| Formula | Space group | System | Method | Remark | Result |
|---|---|---|---|---|---|
| β-Si₃N₄(0001) functionalized with NH₂ at 6.0/nm² and NH at 6.0/nm² | - | band of the symmetric N-H stretch of NH2 bonded to Si (one mode per cell) at the reacting site before the step N-MoF5* + N2H4 → N-MoF4(NHNH2)* + HF (earlier: MoF6 binds at N-H and loses F as HF; one surface proton had also moved), 1.5 nm² cell | PBEsol | not checked against measurements; rough, from few k-points | in-plane infrared intensity I_x + I_y per cell 140 km/mol |
| a free-standing (111) film of 5 cation layers cut from polar orthorhombic (Pca21) ZrO2 | - | polar axis c, with 1 × (NH2⁻ added on the positive face and H⁺ added on the negative face) per 46 Å² cell | r²SCAN+rVV10 | not checked against measurements; sensitive to the arrangement of H | E_vac at the face with positive polarisation charge referenced to E_vac at the face with negative polarisation charge 0.05 eV; ionisation potential shift relative to the clean slab (measured from the bulk valence band maximum, averaged over the two faces) -0.94 eV |
| wurtzite AlN | - | Hᵢ defect, net spin 0 μB at charge +1 and 1 μB at charge 0, in a metastable form at charge 0 | HISS | one charge is never the lowest (negative U); such values missed their lab check | lattice relaxation energy in charge state +1, starting from the relaxed structure of charge state 0 1.95 eV; Huang–Rhys S of the final charge state +1 after a vertical transition at the geometry of charge state 0 35; effective phonon energy at charge +1, +1/0 configuration coordinate 53 meV; effective phonon energy at charge 0, +1/0 configuration coordinate 42 meV; PL band width W(0 K) for hole capture by the 0 state 0.73 eV |
| aqueous [Ge(HPO4)(OH)4]²⁻ | - | trigonal bipyramidal, singlet, ligand bound by 1 phosphoryl O, protonated at phosphoryl O; ligand, in any protonation state: phosphate | ωB97M-V/SMD//B3LYP-D4 with 12 explicit outer waters | - | total charge on the outer waters from IAO population analysis -0.53 e |
| gas-phase reaction MoF₅(OH)⁻ → MoF₅ + OH⁻ | - | - | ωB97M-V//ωB97X-D3(BJ) | not checked against measurements | ΔE_diss(0 K) 4.83 eV |
| the gas-phase dissociative ionization e⁻ + InH2Ph → InHPh + H⁺ + 2 e⁻ | - | - | PBE0-D3(BJ)//ωB97X-D3(BJ) | not checked against measurements | thermochemical threshold at 0 K 16.56 eV |
| wurtzite GaN | P63mc | Sc on Ga's site next to interstitial H, charge -1, Cs symmetry, atom: the defect's H, with 2 Ga and 1 Sc as neighbours | r2SCAN | - | highest single-atom vibrational wavenumber with all other atoms frozen 1627 cm^-1; Einstein wavenumber along the intermediate principal axis (all other atoms fixed) 1348 cm^-1; lowest vibrational wavenumber from the single-atom partial Hessian (all other atoms frozen) 1173 cm^-1 |
| C | Fd-3m, #227 | Feᵢ defect, charge -2, no free-carrier scattering, 1e20 defects/cm³ | HSE06 (partly with r²SCAN force constants) + T-matrix and Boltzmann transport | the same calculation in r2SCAN missed its lab check on dopants that give free carriers; from a small supercell, whose images affect the defect strongly | LTC at 300 K with the defect modelled as massless and altering only the interatomic force constants 677 W/mK |
| bare (0001) face of ruthenium | - | HfCl4 adsorbed on a full inhibitor layer of 3-hexyne (bound by hexyne → C6H9* + ½ H2; 3.2 per nm²), less one molecule per cell,, 1.57 nm² cell | r²SCAN+rVV10 | not checked against measurements; it binds more strongly between the inhibitors | molecular adsorption energy (negative if bound) -0.44 eV |
| gaseous PtOCl | - | name: chlorooxoplatinum | r²SCAN-D4//ωB97X-D3(BJ) | a ground state's spin is unsure | quartet–doublet electronic energy gap (E_Q − E_D) 0.25 eV |
| a free-standing (101) film of 3 cation layers cut from anatase (I41/amd) TiO2 | - | bare | r²SCAN+rVV10 | not checked against measurements | average net cation charge from Bader analysis in cation layer 1 from the surface, mean of both surfaces 2.30 e; average net cation charge from Bader analysis in cation layer 2 from the surface, mean of both surfaces 2.35 e |
| self-trapped-hole peroxide state (q = +2) in a-In-Ga-Zn-O with In:Ga:Zn = 5:1:6 | - | mean over sites at the top of the valence band, Fermi level at the conduction band minimum, against the perfect film | r2SCAN | a learned potential made the glass; not checked against measurements, and a related check on crystals missed | charged-state formation energy (q = +2) 2.51 eV |
| Pt₂Ga | Pmma, #51 | r2SCAN structure, axes b < c < a | HSE06 | - | ballistic conductance per unit area across the (111) plane 0.142 ×10¹⁵ S/m² |
| oxygen vacancy near the Al₂O₃/GaN(0001) interface | - | 1.1 Å into the amorphous Al2O3 from interface 2, the N face, (000-1), of GaN against Al2O3, total charge 0, reaction: among the atoms of the O vacancy + H2, a step that breaks O-Al, Al-O, Al-Al, Al-H and O-H and forms Al-O, Al-H, Al-H, Al-O, Al-H, Al-O and Al-H | HSE06 | one path at one site in one model; a more direct path may be much lower; the start differs between HSE06 and r2SCAN; not checked against measurements | ΔE‡ (forward) 0.59 eV |
| zinc-blende GaAs | F-43m | Re on Ga's site | DD-RSH-CAM | spin-orbit coupling matters here, and is left out; less sure for a partly filled d or f shell | (1+/0) level relative to the valence band maximum 0.28 eV; (1+/0) level's depth below the conduction band minimum 1.29 eV |
| alpha-quartz SiO₂ | - | nearest-neighbor As_{Si}–Hᵢ pair, net spin 1 μB at charge +1 and 0 μB at charge 0, in a metastable form at charge +1 | r2SCAN | it has rearranged away from the named sites; one charge is never the lowest (negative U); this method missed its lab check | (1+/0) level relative to the valence band maximum 0.59 eV; (1+/0) level's depth below the conduction band minimum 6.02 eV |
| reaction Rh(MeCp)(chd)(g) → Rh(s) + cyclo[C(CH2)CHCHCHCH](g) + C6H6(g) + 3/2 H2(g) | - | chd: 1,3-cyclohexadiene | ωB97M(2) with measured sublimation enthalpies | the same calculation in ωB97M-V missed its lab check | enthalpy change of the reaction at 298 K 1.39 eV |
| NH₃(a) + I(a) → NH₂(a) + HI(a) on NiSi₂(111) (Si-terminated) | - | - | harmonic transition-state theory on rev-vdW-DF2 | this method missed its lab check on barriers; a lower minimum lies just before the saddle | log10(k_f/s⁻¹) at 200 °C, per site at unit coverages 3.8; log10(k_f/s⁻¹) at 300 °C, per site at unit coverages 5.7; log10(k_f/s⁻¹) at 400 °C, per site at unit coverages 7.0 |
| Pt | Fm-3m, #225 | freestanding 0.39 nm thick membrane with (100) surface orientation, made, 2 atomic layers | PBEsol | this method missed its lab check on elements' work functions | electron work function 5.84 eV |
| the gas-phase dissociation RuOCl2 → RuCl2 + O | - | - | PBE0-D3(BJ)//ωB97X-D3(BJ) | not checked against measurements; a ground state's spin is unsure | energy required to break the bond at T = 0 K 4.05 eV |
| Li₅Sn₂ | R-3m, #166 | r2SCAN structure | HSE06 + Boltzmann transport with a constant mean free path | the same calculation in r2SCAN missed its lab check | apparent Hall density at T = 295 K based on the magnitude of the average R_H 1.83 ×10²² cm⁻³; μ_H/λ at 295 K (mean free path λ in nm) 1.35 cm²/(V s) |
| clean Si(001)-2×1 with −3.0% in-plane biaxial strain | - | reaction C (second layer) + Si (top layer) → C (top layer) + Si (second layer) (direct exchange between the top two layers; the two bonded atoms swap places directly, with no adatom or vacancy to help), 2.22 nm² cell | transition-state theory on HSE06-D3(BJ)//r²SCAN+rVV10 | not checked against measurements; a bare dimer is flat rather than buckled in some state | base-10 logarithm of the barrier-crossing rate constant in s⁻¹ at 400 °C -8.4; base-10 logarithm of the barrier-crossing rate constant in s⁻¹ at 600 °C -3.4; base-10 logarithm of the barrier-crossing rate constant in s⁻¹ at 800 °C -0.3; base-10 logarithm of the barrier-crossing rate constant in s⁻¹ at 1000 °C 1.8 |
| gas-phase reaction InHMe2 → InHMe + Me | - | - | ωB97M(2)//PBE0-D3(BJ) | not checked against measurements | DH_298 (bond dissociation enthalpy) 272.0 kJ mol⁻¹ |
| gas-phase dissociation Ru(CO)4(SMe2) → Ru(CO)3(SMe2) + CO | - | - | ωB97M-V//ωB97X-D3(BJ) | not checked against measurements | energy required to break the bond at T = 0 K 1.16 eV |